1. Li2RaTe2 (I4/mmm, tetragonal): DFT (PBE) ΔHf -1.3 eV/atom
2. Co3H2 (I4/mmm): DFT (PBE) ΔHf 0.1 eV/atom